Simulation summary

When GeSeS in P-4m2 (SL with (m, n) = (2, 2)) is calculated with LDA, the power reflection coefficient at 589 nm is 30.49 %, the RI at 589 nm is 3.424, the extinction coefficient k at 589 nm is 0.362, the RI at 193 nm is 1.785 and the extinction coefficient k at 193 nm is 2.040.